Task: estimate the HSE06 result for Y-site Gd (GdY) (next to 1 Bi, 2 P and 3 Te) in BiP2Te3Y6 in P-1 (1 in 18).
Answer: substitution energy E_sub 0.11 eV

Q: What does HSE06 give for Au-site Zn (ZnAu) (next to 3 Au and 4 In) in Au3Bi3In4 in P3m1 (1 in 9)?
A: The substitution energy E_sub is 0.17 eV.

Task: estimate the HSE06 result for Ir-site Pd (PdIr) (next to 12 Ir) in Ir3Ru in P-6m2 (1 in 27) (remark: doubtful: it includes the strain energy of another functional's geometry).
Answer: substitution energy E_sub 0.36 eV

Task: estimate the PBEsol result for B-site Ga (GaB) in BNbPt in Cmcm (1 in 10).
Answer: substitution energy E_sub 2.39 eV

Q: What does r2SCAN+SOC give for Ta substituting for Sc in ScNi2P2 in P-3m1 (1 in 6)?
A: The substitution energy E_sub is 1.54 eV.

Q: What does r2SCAN+rVV10+SOC give for Ge-site Si (SiGe) in Ge2Ni2Zr in I4/mmm (1 in 10) (remark: doubtful: it includes the strain energy of another functional's geometry)?
A: The substitution energy E_sub is -0.66 eV.

Q: What does PET-OMat-S (machine-learned potential) give for Al-site Cr (CrAl) in Al2C3Ti5 MAX phase (1 in 8)?
A: The substitution energy E_sub is 1.99 eV.

Task: estimate the TM result for Ga-site Pb (PbGa) in L12 Fe3Ga (1 in 8) (remark: doubtful: it includes the strain energy of another functional's geometry).
Answer: substitution energy E_sub 2.39 eV

Task: estimate the HSE06 result for Te-site I (ITe) (site 3 of 4) in MgS3Te4Zn6 in Cm (1 in 12) (remark: doubtful: it includes the strain energy of another functional's geometry).
Answer: substitution energy E_sub 1.65 eV

Task: estimate the vdW-DF-cx result for K-site Tl (TlK) in CuKO in I4/mmm (1 in 12) (remark: doubtful: it includes the strain energy of another functional's geometry).
Answer: substitution energy E_sub 1.56 eV

Task: estimate the SevenNet-l3i5 (machine-learned potential) result for N substituting for O in Y2Sc6O in Fm-3m (1 in 4).
Answer: substitution energy E_sub 2.25 eV

Q: What does TM give for Ga-site P (PGa) (6-fold site) in Ca2Ga2O5 in Ima2 (1 in 8) (remark: doubtful: it includes the strain energy of another functional's geometry)?
A: The substitution energy E_sub is 2.77 eV.

Task: estimate the HSE06 result for Ti substituting for Hf in Hf2NbC3 in P-3m1 (1 in 8) (remark: doubtful: it includes the strain energy of another functional's geometry).
Answer: substitution energy E_sub 0.44 eV

Task: estimate the r2SCAN+SOC result for In-site Si (SiIn) (site 3 of 3) in Ga3In3P2Sb4 in Cm (1 in 9) (remark: doubtful: it includes the strain energy of another functional's geometry).
Answer: substitution energy E_sub 0.68 eV

Task: estimate the PBEsol result for Nb substituting for Hf in HfTiTe4 in Imma (1 in 4).
Answer: substitution energy E_sub 1.32 eV

Task: estimate the MACE-MPA-0 (machine-learned potential) result for a Na dopant on a Co site in Heusler Co2FeSi (substitution level 1/16).
Answer: substitution energy E_sub 3.07 eV